Task: estimate the MACE-MPA-0 (machine-learned potential) result for CaInBr3 [Pnma].
Answer: ΔH_f -1.7 eV per atom

Q: What does GGA-PBEsol give for tetragonal ordered Sn₀.₂₅Ge₀.₇₅Se [I4/mmm, #139]?
A: The ΔH_f is -0.3 eV per atom.

Q: What does GGA-PBEsol give for hexagonal BiPdHf [P6̄2m, #189]?
A: The ΔH_f is -0.2 eV per atom.

Task: estimate the vdW-DF-cx result for rhombohedral In₂ScYN₄ [R3m, #160] (remark: doubtful: it includes the strain energy of another functional's geometry).
Answer: ΔH_f -1.2 eV per atom

Task: estimate the GGA-PBEsol result for monoclinic VIn₂F₆ [C2/m, #12].
Answer: ΔH_f -2.3 eV per atom

Task: estimate the r2SCAN+rVV10 result for trigonal HfWS₂Se₂ [P3m1, #156].
Answer: ΔH_f -1.1 eV per atom

Q: What does LDA give for rhombohedral ordered AlP₀.₇₅As₀.₂₅ [R3m, #160]?
A: The ΔH_f is -0.6 eV per atom.

Q: What does r2SCAN+D3(BJ) give for trigonal PtTiSe₂Te₂ [P3m1, #156]?
A: The ΔH_f is -0.7 eV per atom.

Task: estimate the r²SCAN result for CoRh [P-3m1].
Answer: ΔH_f 0.0 eV per atom

Q: What does SOGGA give for cubic AuZrF₆ [Fm3̄m, #225]?
A: The ΔH_f is -2.5 eV per atom.

Task: estimate the SevenNet-0 (machine-learned potential) result for rhombohedral LaCsOTe [R3m, #160].
Answer: ΔH_f -2.0 eV per atom

Q: What does OFR2 give for monoclinic BiSnAg [Cm, #8] (remark: doubtful: it includes the strain energy of another functional's geometry)?
A: The ΔH_f is 0.1 eV per atom.

Q: What does r²SCAN give for Fe2Co4AlGe [P4/nmm]?
A: The ΔH_f is -0.3 eV per atom.

Task: estimate the SevenNet-l3i5 (machine-learned potential) result for orthorhombic Ni₅Ir₇ [Pmm2, #25].
Answer: ΔH_f 0.0 eV per atom

Q: What does r²SCAN give for orthorhombic ordered NbGa₀.₇₅Al₀.₂₅ [Pmm2, #25]?
A: The ΔH_f is -0.4 eV per atom.

Q: What does r2SCAN+rVV10 give for tetragonal Al₄AuCuHf₆ [I4/mmm, #139]?
A: The ΔH_f is -0.4 eV per atom.